DFT results

A (110)-oriented surface of HfRhCuAl in #216 (6.6 Å thick film) was studied in optPBE-vdW, where its theoretical band gap equals 0.00 eV.
Within HISS, Rh_{Co} in a sheet of CoAlCl6 (1 of 4 replaced) is found to have a conduction band minimum below the vacuum level of 4.91 eV.
A neutral Co-on-Ga antisite (site 3 of 3) in Fe3Co2Ga3 in R3m (48-atom cell) was studied in DFT (PBEsol) (remark: doubtful), where its mean radial displacement of the defect's first coordination shell (positive outward) equals -0.025 Å and its maximum displacement of a host atom from its unrelaxed position equals 0.089 Å.
Si_{Sn}⁰ (site 2 of 2) in SnSi5 in #156 (calculated in a cell of 36 atoms) was studied in r2SCAN meta-GGA, where its density of electronic states g(E) within roughly 0.4 eV on either side of the Fermi level equals 0.070 states/eV per atom.
Within r2SCAN meta-GGA, BaSrLa2Ti4O12 in I4/mmm is found to have a ΔH_f of -3.55 eV per atom.
Within HSE06 hybrid DFT, the (100) surface of SrS3 in Aea2 (6.7 Å film) is found to have an ionisation energy of 5.31 eV.
Within r2SCAN+SOC, WTi2VC4 in R-3m is found to have a density of electronic states g(E) within roughly 0.4 eV on either side of the Fermi level of 0.359 states/eV per atom.
Within rMS-RPBEl, C_{N} (site 4 of 8) in NbMo3N4 in #156 (12.5% C doping) is found to have a density of electronic states g(E) within roughly 0.4 eV on either side of the Fermi level of 0.403 states/eV per atom.